Relaxed structures from a DFT study of Ta on Al's site in Al8SbAs7 (F-43m)

They can include metastable forms and reference structures, such as a clean host or a free molecule. Learned potentials proposed many of the starting structures, and made any amorphous part.

A periodic cell (Al31As28Sb4Ta, charge +2), relaxed in r2SCAN with forces of up to 0.12 eV/Å left:
64
Lattice="0 11.485 0 -11.485 0 0 0 0 11.485" pbc="T T T"
Sb -11.433 0.054 0.02
As -2.893 2.869 0
As -8.618 8.594 0
Al -4.319 1.423 1.428
Al -1.497 4.366 1.378
Al -10.062 7.167 1.428
Al -7.12 9.989 1.377
Al -7.208 4.278 1.517
Al -4.246 7.24 1.483
Al -1.503 9.984 1.539
Ta -9.922 1.566 1.601
As -2.887 0.007 2.873
As -5.734 2.868 2.86
As -0.099 2.895 2.892
As -2.892 5.742 2.874
As -8.618 5.752 2.861
As -11.479 8.599 2.872
As -5.744 8.594 2.874
As -8.591 11.386 2.892
Al -1.513 7.236 4.249
Al -4.25 9.973 4.249
Al -7.214 1.521 4.267
Al -9.965 4.272 4.267
Al -4.324 4.31 4.315
Al -7.176 7.162 4.315
Al -1.499 1.385 4.376
Al -10.101 9.986 4.376
As -8.624 2.863 5.745
As -2.895 2.873 5.749
As -5.745 5.741 5.741
Sb -0.021 5.742 5.737
As -8.612 8.592 5.75
Sb -5.744 11.465 5.736
As -2.873 8.612 5.752
As -0.011 11.475 5.756
Al -10.061 1.425 7.166
Al -4.257 1.485 7.239
Al -7.176 4.309 7.159
Al -1.51 4.252 7.232
Al -10.002 7.23 7.24
Al -4.315 7.171 7.171
Al -7.234 9.977 7.232
Al -1.442 10.044 7.183
As -8.612 0.01 8.594
As -11.477 2.875 8.594
As -5.751 2.874 8.598
As -8.612 5.735 8.598
As -2.869 5.757 8.609
As -5.73 8.617 8.609
As -0.008 8.627 8.627
As -2.859 11.479 8.626
Al -7.124 1.386 10.002
Al -1.513 1.549 9.966
Al -4.252 4.252 9.964
Al -10.1 4.362 10.002
Al -7.234 7.234 9.964
Al -1.439 7.184 10.048
Al -9.938 9.974 9.966
Al -4.302 10.047 10.047
As -8.617 2.869 11.42
Sb -5.741 5.745 11.46
As -0.01 5.755 11.476
As -2.851 8.635 11.479
As -5.731 11.476 11.476

A periodic cell (Al31As28Sb4Ta, atomic moments summing to 1.3 μB), relaxed in r2SCAN with forces of up to 0.25 eV/Å left:
64
Lattice="0 11.485 0 -11.485 0 0 0 0 11.485" pbc="T T T"
As -2.891 2.87 0
As -8.616 8.596 0
Al -4.327 1.422 1.425
Al -1.476 4.331 1.42
Al -10.065 7.159 1.425
Al -7.155 10.01 1.42
Al -7.212 4.275 1.479
Al -4.24 7.246 1.488
Al -1.497 9.989 1.5
Ta -9.95 1.536 1.553
As -2.887 0 2.869
As -5.747 2.868 2.863
As -0.086 2.931 2.932
As -8.618 5.741 2.863
As -2.891 5.747 2.876
As -5.739 8.594 2.876
As -0.001 8.599 2.869
As -8.556 11.399 2.931
Al -1.475 1.42 4.335
Al -7.219 1.485 4.271
Al -10 4.268 4.271
Al -4.326 4.304 4.307
Al -7.182 7.16 4.308
Al -1.502 7.23 4.252
Al -10.065 10.011 4.335
Al -4.256 9.984 4.252
As -8.623 2.863 5.742
As -2.887 2.878 5.743
As -5.749 5.737 5.74
As -8.608 8.599 5.744
As -2.877 8.61 5.748
As -0.011 11.475 5.738
Sb -0.009 5.759 5.758
Sb -5.726 11.477 5.759
Al -10.064 1.423 7.168
Al -4.241 1.493 7.241
Al -7.182 4.304 7.164
Al -1.5 4.251 7.231
Al -9.994 7.244 7.241
Al -4.318 7.168 7.171
Al -7.236 9.986 7.231
Al -1.438 10.048 7.175
As -8.613 0.002 8.6
As -5.738 2.877 8.594
As 0 2.873 8.6
As -8.609 5.748 8.595
As -2.874 5.75 8.61
As -5.737 8.613 8.609
As -0.009 8.617 8.616
As -2.87 11.476 8.615
Al -7.154 1.426 10.014
Al -1.504 1.506 9.985
Al -10.06 4.332 10.014
Al -4.255 4.252 9.984
Al -7.235 7.231 9.984
Al -9.98 9.983 9.985
Al -1.437 7.175 10.051
Al -4.311 10.049 10.051
As -8.559 2.927 11.403
As -0.01 5.734 11.472
Sb -5.723 5.763 11.475
As -2.862 8.624 11.474
As -5.752 11.476 11.472
Sb -0.008 11.479 11.465

A periodic cell (Al31As28Sb4Ta, charge -2, atomic moments summing to 1.1 μB), relaxed in r2SCAN with forces of up to 0.10 eV/Å left:
64
Lattice="0 11.485 0 -11.485 0 0 0 0 11.485" pbc="T T T"
As -2.904 8.581 0.012
Sb -11.352 0.135 0.136
Sb -5.98 5.506 0.184
Al -4.282 1.435 1.433
Al -1.463 4.317 1.434
Al -4.346 7.14 1.439
Al -10.05 7.202 1.434
Al -7.168 10.021 1.433
Al -1.468 10.018 1.447
Ta -9.607 1.876 1.579
Al -7.636 3.848 1.853
As -5.631 2.852 2.913
As -0.088 2.89 2.893
As -2.884 5.769 2.859
As -8.635 5.851 2.915
As -5.716 8.601 2.859
As -0.012 8.625 2.857
As -8.596 11.393 2.892
As -2.86 11.473 2.857
Al -7.323 1.564 4.13
Al -9.929 4.171 4.138
Al -1.485 7.234 4.25
Al -1.456 1.44 4.312
Al -4.272 4.312 4.32
Al -7.174 7.212 4.319
Al -10.046 10.028 4.313
Al -4.255 10.004 4.25
As -11.483 0.002 5.727
Sb -5.78 0.039 5.706
Sb -11.454 5.713 5.712
As -5.737 5.748 5.737
As -2.872 8.617 5.749
As -8.6 2.888 5.761
As -2.87 2.875 5.751
As -8.61 8.615 5.751
Al -10.044 1.442 7.156
Al -4.228 1.474 7.218
Al -7.177 4.309 7.181
Al -1.516 4.271 7.228
Al -4.312 7.174 7.19
Al -10.011 7.26 7.22
Al -7.214 9.972 7.225
Al -1.43 10.057 7.179
As -5.697 2.874 8.57
As -0.034 2.866 8.57
As -2.904 5.74 8.649
As -8.611 5.789 8.57
As -5.747 8.583 8.648
As -0.008 8.637 8.636
As -8.62 11.452 8.57
As -2.849 11.478 8.635
Al -7.112 1.372 9.921
Al -10.113 4.374 9.921
Al -1.444 1.471 10.035
Al -10.015 10.042 10.036
Al -4.33 4.275 10.057
Al -7.211 7.156 10.057
Al -1.452 7.182 10.061
Al -4.304 10.034 10.06
As -8.576 2.91 11.063
As -5.739 0.003 11.478
As -2.87 2.877 11.465
As -11.482 5.747 11.478
As -8.609 8.615 11.464

A periodic cell (Al31As28Sb4Ta, charge -2, atomic moments summing to 1.9 μB), relaxed in r2SCAN with forces of up to 0.25 eV/Å left:
64
Lattice="0 11.485 0 -11.485 0 0 0 0 11.485" pbc="T T T"
Sb -11.315 0.171 0.145
Sb -5.819 5.667 0.098
Al -4.313 1.421 1.426
Al -1.474 4.308 1.44
Al -10.066 7.172 1.425
Al -7.178 10.011 1.439
Al -4.26 7.226 1.472
Al -1.429 10.056 1.452
Al -7.427 4.059 1.558
Ta -9.632 1.853 1.684
As -5.726 2.843 2.873
As -0.133 2.888 2.933
As -8.644 5.76 2.873
As -2.892 5.753 2.872
As -5.733 8.594 2.873
As -0.015 8.609 2.86
As -8.598 11.352 2.932
As -2.877 11.471 2.859
Al -7.318 1.501 4.183
Al -9.987 4.171 4.185
Al -1.485 1.425 4.332
Al -4.324 4.295 4.301
Al -7.191 7.162 4.301
Al -1.496 7.226 4.251
Al -10.061 10 4.332
Al -4.261 9.991 4.251
Sb -5.749 0.027 5.729
As -2.899 2.88 5.747
Sb -11.462 5.738 5.73
As -5.755 5.731 5.736
As -8.606 8.586 5.748
As -0.015 11.471 5.731
As -8.618 2.868 5.758
As -2.877 8.61 5.752
Al -10.062 1.424 7.161
Al -4.23 1.484 7.242
Al -7.191 4.294 7.182
Al -1.517 4.267 7.213
Al -4.322 7.164 7.175
Al -10.002 7.256 7.242
Al -7.218 9.97 7.213
Al -1.438 10.049 7.187
As -5.716 2.872 8.582
As -0.035 2.867 8.572
As -2.892 5.746 8.628
As -8.614 5.77 8.582
As -5.74 8.594 8.627
As -0.007 8.636 8.639
As -8.62 11.451 8.572
As -2.851 11.479 8.639
Al -7.145 1.389 9.949
Al -10.096 4.341 9.949
Al -1.437 1.465 10.041
Al -4.292 4.259 10.021
Al -7.228 7.194 10.02
Al -10.022 10.049 10.041
Al -1.445 7.178 10.057
Al -4.309 10.041 10.056
As -8.518 2.968 11.147
As -2.882 2.864 11.47
As -0.014 5.726 11.47
As -8.622 8.604 11.47
As -2.854 8.632 11.482
As -5.76 11.472 11.47

A periodic cell (Al31As28Sb4Ta, charge -4), relaxed in r2SCAN with forces of up to 0.16 eV/Å left:
64
Lattice="0 11.485 0 -11.485 0 0 0 0 11.485" pbc="T T T"
As -0.085 5.815 0.039
As -5.672 11.4 0.039
Sb -11.306 0.179 0.052
Sb -5.852 5.634 0.199
Ta -9.363 2.124 0.86
Al -4.277 1.43 1.432
Al -10.057 7.21 1.432
Al -1.398 10.088 1.41
Al -1.427 4.302 1.476
Al -4.251 7.235 1.48
Al -7.184 10.059 1.477
Al -7.521 3.965 1.834
As -8.645 0.122 2.698
As -11.364 2.842 2.698
As -2.818 0.018 2.856
As -2.873 5.767 2.891
As -5.719 8.613 2.892
As -11.469 8.669 2.857
As -5.632 2.838 2.954
As -8.648 5.855 2.953
Al -7.277 1.471 4.182
Al -1.339 1.516 4.214
Al -10.014 4.21 4.182
Al -1.467 7.258 4.239
Al -4.228 10.02 4.24
Al -9.969 10.147 4.214
Al -4.282 4.322 4.353
Al -7.165 7.204 4.353
As -11.474 0.012 5.685
Sb -5.747 0.013 5.742
As -8.604 2.882 5.731
As -2.834 2.872 5.716
Sb -11.473 5.739 5.741
As -2.879 8.607 5.742
As -8.614 8.652 5.717
As -5.773 5.714 5.781
Al -10.058 1.428 7.146
Al -1.427 10.059 7.138
Al -4.259 1.54 7.236
Al -1.533 4.268 7.24
Al -9.947 7.226 7.237
Al -4.333 7.153 7.191
Al -7.219 9.953 7.24
Al -7.209 4.276 7.289
As -0.091 2.816 8.549
As -8.67 11.395 8.549
As -0.041 8.588 8.572
As -2.899 11.446 8.573
As -5.826 2.73 8.675
As -8.756 5.659 8.677
As -2.941 5.715 8.661
As -5.771 8.545 8.661
Al -1.505 1.408 9.992
Al -4.39 4.196 10.028
Al -7.29 7.096 10.029
Al -1.476 7.178 10.042
Al -10.079 9.98 9.991
Al -4.308 10.01 10.042
Al -7.641 1.019 10.505
Al -10.463 3.85 10.501
As -8.012 3.471 10.88
As -2.865 2.876 11.465
As -8.61 8.622 11.466
As -2.847 8.639 11.478

A periodic cell (Al31As28Sb4Ta, charge -4, atomic moments summing to 1 μB), relaxed in r2SCAN with forces of up to 0.22 eV/Å left:
64
Lattice="0 11.485 0 -11.485 0 0 0 0 11.485" pbc="T T T"
As -2.881 2.879 -0.001
As -11.477 5.729 0.024
As -2.847 8.637 0.018
As -5.755 11.481 0.012
Sb -11.282 0.2 0.139
Sb -5.882 5.619 0.149
Al -4.315 1.446 1.456
Al -1.48 4.312 1.466
Al -10.052 7.201 1.465
Al -4.279 7.208 1.47
Al -7.17 9.988 1.458
Al -1.414 10.09 1.457
Al -7.598 3.971 1.715
Ta -9.544 1.914 1.774
As -2.873 0 2.872
As -5.687 2.887 2.893
As -0.169 2.855 2.909
As -2.889 5.776 2.892
As -8.604 5.881 2.928
As -5.697 8.604 2.895
As -0.029 8.632 2.879
As -8.601 11.288 2.927
Al -9.624 3.806 3.822
Al -7.602 1.734 3.965
Al -4.304 4.311 4.333
Al -1.459 7.206 4.296
Al -4.268 10.032 4.285
Al -1.49 1.445 4.351
Al -7.164 7.221 4.357
Al -10.048 9.996 4.357
Sb -5.835 0.137 5.618
Sb -11.336 5.623 5.588
As -11.482 0.01 5.751
As -2.888 2.9 5.782
As -5.738 5.751 5.784
As -8.597 8.608 5.797
As -2.86 8.63 5.766
As -8.577 2.92 5.882
Al -10.04 1.458 7.19
Al -4.261 1.467 7.213
Al -1.46 4.335 7.179
Al -10.032 7.202 7.202
Al -4.298 7.189 7.206
Al -7.173 10.026 7.186
Al -1.424 10.061 7.209
Al -7.162 4.314 7.272
As -2.856 0.009 8.646
As -5.68 2.868 8.619
As -0.038 2.895 8.583
As -8.618 5.793 8.616
As -2.87 5.759 8.644
As -11.48 8.621 8.64
As -5.733 8.621 8.638
As -8.604 11.454 8.568
Al -7.146 1.387 9.956
Al -1.435 1.487 10.046
Al -10.076 4.33 9.979
Al -4.292 4.279 10.05
Al -7.214 7.199 10.04
Al -10.005 10.051 10.033
Al -1.428 7.18 10.083
Al -4.3 10.053 10.078
As -8.498 2.953 11.142
As -8.618 8.61 11.472

A periodic cell (Al31As28Sb4Ta, charge -4, atomic moments summing to 1.8 μB), relaxed in r2SCAN with forces of up to 0.26 eV/Å left:
64
Lattice="0 11.485 0 -11.485 0 0 0 0 11.485" pbc="T T T"
As -5.743 0.016 0.001
As -11.473 5.746 0.001
As -2.866 8.622 0.003
Sb -11.303 0.18 0.166
Sb -5.905 5.581 0.164
Al -4.282 1.445 1.442
Al -1.478 4.344 1.446
Al -10.041 7.204 1.442
Al -7.141 10.009 1.447
Al -1.431 10.056 1.444
Al -4.295 7.19 1.457
Al -7.611 3.874 1.768
Ta -9.618 1.862 1.86
As -5.63 2.883 2.9
As -0.231 2.904 2.925
As -2.878 5.795 2.883
As -8.599 5.861 2.898
As -5.69 8.608 2.883
As -0.019 8.62 2.869
As -8.58 11.252 2.931
As -2.867 11.467 2.87
Al -9.746 3.938 3.926
Al -7.525 1.714 3.951
Al -1.496 1.433 4.344
Al -4.269 4.322 4.329
Al -7.163 7.218 4.329
Al -1.453 7.213 4.288
Al -10.055 9.989 4.346
Al -4.269 10.028 4.287
Sb -5.839 0.122 5.636
Sb -11.353 5.642 5.626
As -11.481 0.007 5.735
As -8.576 2.906 5.839
As -2.886 2.89 5.785
As -5.725 5.762 5.756
As -8.598 8.599 5.786
As -2.853 8.63 5.761
Al -10.037 1.45 7.179
Al -4.268 1.472 7.216
Al -7.158 4.328 7.224
Al -1.465 4.304 7.195
Al -10.019 7.217 7.215
Al -4.296 7.192 7.196
Al -7.188 10.017 7.2
Al -1.423 10.066 7.191
As -2.845 0.015 8.633
As -5.69 2.887 8.6
As -0.019 2.889 8.589
As -8.601 5.797 8.598
As -2.865 5.76 8.634
As -11.475 8.643 8.632
As -5.728 8.622 8.638
As -8.598 11.469 8.591
Al -7.151 1.439 9.982
Al -10.052 4.34 9.979
Al -4.294 4.292 10.043
Al -7.197 7.192 10.045
Al -1.422 1.479 10.055
Al -1.425 7.194 10.066
Al -10.008 10.063 10.054
Al -4.294 10.065 10.067
As -8.6 2.891 11.222
As -2.864 2.892 11.47
As -8.594 8.624 11.471

A periodic cell (Al31As28Sb4Ta, charge -3, atomic moments summing to 1.5 μB), relaxed in r2SCAN with forces of up to 0.28 eV/Å left:
64
Lattice="0 11.485 0 -11.485 0 0 0 0 11.485" pbc="T T T"
As -2.868 8.618 0.002
Sb -11.316 0.169 0.137
Sb -5.895 5.591 0.149
Al -4.29 1.428 1.435
Al -1.488 4.322 1.435
Al -10.057 7.195 1.435
Al -7.164 9.998 1.435
Al -4.296 7.19 1.454
Al -1.433 10.052 1.452
Ta -9.609 1.877 1.784
Al -7.568 3.917 1.758
As -5.632 2.87 2.891
As -0.202 2.878 2.921
As -2.891 5.769 2.875
As -8.617 5.851 2.891
As -5.717 8.594 2.875
As -0.026 8.609 2.865
As -8.608 11.284 2.921
As -2.877 11.459 2.865
Al -7.534 1.723 3.946
Al -9.773 3.96 3.956
Al -1.507 1.423 4.345
Al -4.283 4.308 4.33
Al -7.178 7.202 4.329
Al -1.472 7.205 4.272
Al -10.063 9.979 4.344
Al -4.283 10.015 4.273
Sb -5.845 0.114 5.617
Sb -11.373 5.645 5.619
As -0.006 11.48 5.735
As -8.593 2.894 5.83
As -2.893 2.878 5.782
As -5.743 5.743 5.752
As -8.608 8.592 5.782
As -2.87 8.617 5.751
Al -10.048 1.437 7.172
Al -4.279 1.455 7.208
Al -7.174 4.311 7.22
Al -1.474 4.298 7.188
Al -10.029 7.208 7.21
Al -4.309 7.177 7.187
Al -7.187 10.012 7.187
Al -1.435 10.051 7.189
As -5.708 2.869 8.598
As -0.03 2.876 8.575
As -2.88 5.745 8.626
As -8.616 5.777 8.597
As -5.74 8.606 8.625
As -0.005 8.623 8.63
As -8.609 11.457 8.575
As -2.863 11.481 8.63
Al -7.154 1.404 9.963
Al -1.439 1.472 10.029
Al -10.082 4.332 9.963
Al -4.305 4.276 10.034
Al -7.21 7.181 10.034
Al -10.013 10.046 10.029
Al -1.444 7.178 10.059
Al -4.308 10.042 10.059
As -8.546 2.941 11.186
As -5.753 -0.001 11.48
As -2.879 2.871 11.461
As -0.001 5.733 11.48
As -8.614 8.607 11.461

A periodic cell (Al31As28Sb4Ta, charge -1, atomic moments summing to 0.6 μB), relaxed in r2SCAN with forces of up to 0.30 eV/Å left:
64
Lattice="0 11.485 0 -11.485 0 0 0 0 11.485" pbc="T T T"
Sb -11.388 0.099 0.156
Sb -5.99 5.496 0.183
Al -4.279 1.435 1.427
Al -1.473 4.354 1.395
Al -4.355 7.131 1.446
Al -10.05 7.206 1.427
Al -7.131 10.011 1.394
Al -1.508 9.977 1.459
Ta -9.637 1.847 1.64
Al -7.645 3.839 1.895
As -5.62 2.848 2.915
As -0.1 2.954 2.899
As -2.878 5.764 2.862
As -8.639 5.864 2.916
As -5.722 8.607 2.862
As -0.02 8.607 2.855
As -8.533 11.382 2.899
As -2.878 11.466 2.855
Al -7.257 1.551 4.17
Al -9.94 4.234 4.176
Al -1.47 1.423 4.293
Al -4.267 4.314 4.32
Al -7.172 7.218 4.319
Al -1.49 7.232 4.259
Al -10.063 10.015 4.294
Al -4.255 9.998 4.259
As -11.477 0.009 5.705
Sb -5.76 0.012 5.744
As -8.604 2.884 5.74
As -2.857 2.869 5.74
Sb -11.477 5.731 5.747
As -5.73 5.756 5.725
As -8.616 8.628 5.739
As -2.866 8.622 5.754
Al -10.044 1.442 7.147
Al -7.17 4.316 7.149
Al -4.215 1.476 7.224
Al -1.523 4.262 7.241
Al -4.31 7.176 7.181
Al -10.009 7.272 7.226
Al -7.224 9.963 7.24
Al -1.419 10.067 7.167
As -5.703 2.887 8.557
As -0.022 2.863 8.574
As -2.911 5.742 8.643
As -8.599 5.782 8.557
As -5.745 8.576 8.643
As -0.007 8.654 8.635
As -8.623 11.464 8.574
As -2.833 11.479 8.634
Al -7.097 1.377 9.908
Al -10.109 4.388 9.908
Al -1.441 1.479 10.039
Al -1.452 7.187 10.04
Al -10.007 10.046 10.04
Al -4.299 10.034 10.039
Al -4.333 4.28 10.052
Al -7.206 7.153 10.051
As -8.636 2.849 11.124
As -5.724 0.011 11.459
As -2.87 2.883 11.464
As -11.474 5.762 11.459
As -8.603 8.615 11.464
As -2.924 8.562 11.479

A periodic cell (Al31As28Sb4Ta, charge -1, atomic moments summing to 1.5 μB), relaxed in r2SCAN with forces of up to 0.28 eV/Å left:
64
Lattice="0 11.485 0 -11.485 0 0 0 0 11.485" pbc="T T T"
Sb -11.372 0.114 0.097
Sb -5.781 5.705 0.064
Al -4.318 1.421 1.421
Al -1.501 4.327 1.411
Al -10.065 7.169 1.421
Al -7.159 9.985 1.411
Al -7.34 4.147 1.536
Al -4.246 7.24 1.476
Al -1.456 10.03 1.464
Ta -9.778 1.708 1.725
As -5.721 2.855 2.861
As -0.159 2.949 2.95
As -8.631 5.765 2.861
As -2.89 5.756 2.874
As -5.73 8.596 2.874
As -0.014 8.601 2.856
As -8.538 11.328 2.95
As -2.885 11.472 2.856
Al -7.298 1.528 4.193
Al -9.958 4.187 4.192
Al -1.505 1.417 4.335
Al -4.32 4.298 4.297
Al -7.188 7.167 4.297
Al -1.49 7.223 4.255
Al -10.069 9.981 4.334
Al -4.263 9.996 4.255
Sb -5.75 0.039 5.727
Sb -11.447 5.736 5.726
As -5.753 5.733 5.732
As -2.876 8.611 5.742
As -0.015 11.472 5.725
As -8.619 2.867 5.766
As -2.899 2.878 5.753
As -8.609 8.587 5.753
Al -10.064 1.422 7.164
Al -7.186 4.3 7.177
Al -1.498 4.267 7.21
Al -4.32 7.167 7.166
Al -7.219 9.988 7.21
Al -1.44 10.046 7.177
Al -4.244 1.486 7.252
Al -10 7.243 7.252
As -5.732 2.881 8.6
As -0.021 2.868 8.581
As -2.881 5.748 8.61
As -8.605 5.754 8.6
As -5.738 8.605 8.61
As -0.006 8.636 8.631
As -8.618 11.465 8.581
As -2.85 11.48 8.631
Al -7.16 1.408 9.98
Al -1.458 1.481 10.021
Al -10.078 4.326 9.98
Al -4.277 4.267 10.003
Al -7.219 7.209 10.003
Al -1.44 7.178 10.044
Al -10.005 10.028 10.021
Al -4.308 10.046 10.044
As -8.561 2.925 11.306
As -2.892 2.864 11.464
As -0.015 5.729 11.469
As -8.623 8.594 11.464
As -2.856 8.63 11.471
As -5.757 11.471 11.469

A periodic cell (Al31As28Sb4Ta, charge +1, atomic moments summing to 0.7 μB), relaxed in r2SCAN with forces of up to 0.22 eV/Å left:
64
Lattice="0 11.485 0 -11.485 0 0 0 0 11.485" pbc="T T T"
As -2.894 2.869 0
As -8.619 8.594 -0.001
Al -4.327 1.421 1.423
Al -1.478 4.335 1.399
Al -10.067 7.162 1.423
Al -7.15 10.007 1.398
Al -7.236 4.253 1.502
Al -4.252 7.234 1.483
Al -1.496 9.992 1.51
Ta -9.916 1.565 1.555
As -5.753 2.856 2.861
As -0.081 2.904 2.922
As -8.632 5.736 2.861
As -2.893 5.734 2.869
As -5.752 8.593 2.869
As -0.006 8.595 2.863
As -8.585 11.399 2.923
As -2.892 11.483 2.863
Al -1.515 7.229 4.244
Al -4.259 9.973 4.243
Al -1.495 1.402 4.346
Al -7.22 1.493 4.28
Al -9.994 4.27 4.28
Al -4.333 4.301 4.303
Al -7.186 7.154 4.303
Al -10.087 9.989 4.349
As -8.627 2.861 5.748
As -2.898 2.873 5.739
As -5.752 5.735 5.733
As -8.614 8.587 5.74
As -2.882 8.607 5.743
As -0.016 11.471 5.737
Sb -0.021 5.756 5.752
Sb -5.733 11.467 5.752
Al -10.07 1.418 7.163
Al -4.251 1.487 7.238
Al -7.182 4.305 7.159
Al -1.519 4.252 7.225
Al -9.999 7.236 7.239
Al -4.322 7.166 7.166
Al -7.236 9.97 7.225
Al -1.444 10.042 7.171
As -5.747 2.874 8.591
As -0.013 2.87 8.585
As -8.613 5.74 8.592
As -2.884 5.75 8.61
As -5.739 8.604 8.609
As -0.014 8.616 8.614
As -8.617 11.476 8.585
As -2.871 11.473 8.614
Al -7.135 1.387 9.987
Al -1.519 1.521 9.973
Al -4.261 4.247 9.977
Al -10.102 4.352 9.986
Al -7.241 7.227 9.977
Al -1.444 7.176 10.043
Al -9.967 9.97 9.973
Al -4.311 10.043 10.043
As -8.601 2.887 11.36
Sb -11.457 0.031 11.459
Sb -5.751 5.736 11.47
As -0.015 5.743 11.472
As -2.862 8.625 11.473
As -5.744 11.472 11.472

A periodic cell (Al31As28Sb4Ta, charge +2), relaxed in r2SCAN:
64
Lattice="0 11.485 0 -11.485 0 0 0 0 11.485" pbc="T T T"
Sb -11.477 0.007 0
As -2.859 2.869 0.004
As -8.614 8.625 0.005
As -2.861 8.622 0
Al -4.305 1.428 1.431
Al -1.418 4.308 1.423
Al -10.055 7.179 1.431
Al -7.176 10.067 1.423
Al -9.985 1.5 1.49
Al -7.235 4.248 1.483
Al -4.245 7.239 1.479
Al -1.48 10.003 1.488
As -2.87 5.739 2.845
As -5.745 8.613 2.845
As -8.61 -0.001 2.865
As -2.855 0.002 2.87
As -5.739 2.87 2.861
As 0 2.874 2.865
As -8.613 5.745 2.86
As -11.483 8.628 2.87
Al -7.235 1.493 4.236
Al -9.991 4.249 4.236
Al -1.463 7.194 4.203
Al -4.29 10.022 4.202
Al -1.418 1.43 4.299
Al -4.26 4.27 4.261
Al -7.214 7.223 4.261
Al -10.054 10.065 4.3
Sb -5.737 0.009 5.738
As -8.618 2.866 5.734
As -2.869 2.856 5.728
Sb -11.475 5.747 5.737
As -5.761 5.723 5.701
As -8.627 8.614 5.728
As -0.003 11.481 5.733
As -2.891 8.594 5.777
Al -10.056 1.428 7.169
Al -4.246 1.493 7.231
Al -1.453 4.205 7.184
Al -7.217 4.266 7.208
Ta -4.338 7.144 7.192
Al -9.991 7.238 7.231
Al -7.278 10.029 7.185
Al -1.391 10.093 7.227
As -8.611 0.013 8.615
As -2.863 0.016 8.614
As -11.471 2.872 8.616
As -5.744 2.861 8.605
As -8.623 5.739 8.605
As -2.835 5.741 8.621
As -11.468 8.621 8.614
As -5.742 8.649 8.622
Al -1.478 1.499 9.997
Al -4.28 4.209 10.021
Al -7.276 7.205 10.02
Al -9.984 10.006 9.997
Al -7.176 1.435 10.056
Al -10.049 4.308 10.057
Al -1.383 7.228 10.089
Al -4.256 10.101 10.091
As -5.743 0.007 11.481
As -8.609 2.874 11.475
As -11.477 5.742 11.481
Sb -5.739 5.748 11.483

A periodic cell (Al31As28Sb4Ta, atomic moments summing to 1.3 μB), relaxed in r2SCAN with forces of up to 0.15 eV/Å left:
64
Lattice="0 11.485 0 -11.485 0 0 0 0 11.485" pbc="T T T"
As -5.745 0.015 0.008
As -2.861 2.865 0.007
As -11.469 5.739 0.008
Sb -5.743 5.741 0.001
As -8.619 8.623 0.007
Al -4.306 1.436 1.427
Al -1.429 4.311 1.429
Al -10.048 7.178 1.426
Al -7.173 10.055 1.429
Al -9.989 1.494 1.488
Al -7.236 4.248 1.487
Al -4.247 7.237 1.488
Al -1.489 9.995 1.488
As -2.86 0.02 2.852
As -5.74 2.863 2.857
As -0.001 2.873 2.864
As -8.621 5.744 2.857
As -2.865 5.74 2.862
As -11.464 8.623 2.852
As -5.743 8.619 2.862
As -8.611 11.483 2.865
Al -7.234 1.492 4.244
Al -9.992 4.25 4.244
Al -1.467 7.238 4.217
Al -4.245 10.017 4.217
Al -1.427 1.433 4.303
Al -4.303 4.29 4.287
Al -7.194 7.18 4.287
Al -10.051 10.057 4.303
As -11.469 0.016 5.729
Sb -5.74 0.001 5.733
As -8.616 2.867 5.735
As -2.869 2.862 5.731
Sb -11.482 5.744 5.734
As -5.782 5.702 5.692
As -8.621 8.615 5.73
As -2.822 8.662 5.694
Al -10.048 1.436 7.165
Al -4.248 1.487 7.232
Al -1.471 4.222 7.223
Al -7.192 4.292 7.171
Al -9.996 7.236 7.232
Ta -4.309 7.175 7.183
Al -7.262 10.013 7.223
Al -1.404 10.08 7.168
As -8.623 0.018 8.614
As -11.465 2.861 8.613
As -5.746 2.866 8.609
As -8.618 5.738 8.609
As 0 8.622 8.61
As -2.862 11.484 8.61
As -2.818 5.698 8.658
As -5.787 8.665 8.658
Al -1.487 1.492 9.991
Al -4.253 4.225 10.01
Al -7.259 7.23 10.01
Al -9.992 9.997 9.991
Al -7.174 1.434 10.051
Al -10.05 4.31 10.051
Al -1.406 7.179 10.074
Al -4.305 10.078 10.074
Sb -11.483 0.001 11.484
As -8.612 2.872 11.475
As -2.866 8.618 11.479

A periodic cell (Al31As28Sb4Ta, charge -2, atomic moments summing to 1.4 μB), relaxed in r2SCAN with forces of up to 0.12 eV/Å left:
64
Lattice="0 11.485 0 -11.485 0 0 0 0 11.485" pbc="T T T"
As -5.744 0.008 0.014
As -2.861 2.873 0.008
As -11.476 5.74 0.014
As -8.611 8.622 0.008
Al -4.3 1.451 1.428
Al -1.443 4.298 1.446
Al -10.032 7.184 1.428
Al -7.186 10.04 1.446
Al -9.986 1.498 1.501
Al -7.239 4.245 1.501
Al -4.245 7.239 1.495
Al -1.504 9.98 1.497
As -2.862 0.037 2.842
As -11.447 8.622 2.842
As -5.736 2.862 2.864
As -0.007 2.868 2.87
As -8.621 5.748 2.864
As -2.871 5.734 2.869
As -5.749 8.613 2.869
As -8.616 11.476 2.87
Al -7.246 1.492 4.24
Al -9.991 4.238 4.241
Al -1.461 7.239 4.193
Al -4.245 10.024 4.193
Al -1.438 1.432 4.311
Al -4.325 4.299 4.309
Al -7.185 7.159 4.309
Al -10.052 10.046 4.312
As -2.743 8.741 5.61
As -11.469 0.015 5.747
As -8.622 2.861 5.728
As -2.872 2.867 5.729
Sb -0.009 5.737 5.736
As -8.617 8.612 5.73
Sb -5.746 11.476 5.736
As -5.776 5.708 5.753
Ta -4.221 7.263 7.095
Al -10.041 1.443 7.173
Al -4.247 1.494 7.241
Al -7.195 4.289 7.179
Al -9.99 7.237 7.241
Al -1.42 10.064 7.195
Al -1.502 4.226 7.265
Al -7.257 9.982 7.265
As -8.624 0.023 8.618
As -11.461 2.86 8.618
As -5.751 2.866 8.61
As -8.618 5.733 8.61
As -2.861 5.728 8.637
As -5.756 8.623 8.637
As 0 8.616 8.614
As -2.868 11.484 8.614
Al -1.505 1.502 9.985
Al -4.234 4.228 9.978
Al -7.256 7.249 9.979
Al -1.437 7.162 10.046
Al -9.981 9.979 9.984
Al -4.322 10.047 10.046
Al -7.178 1.433 10.052
Al -10.05 4.305 10.052
As -8.612 2.872 11.478
Sb -5.745 5.738 11.475
As -2.87 8.614 11.471
Sb -0.001 11.483 11.483
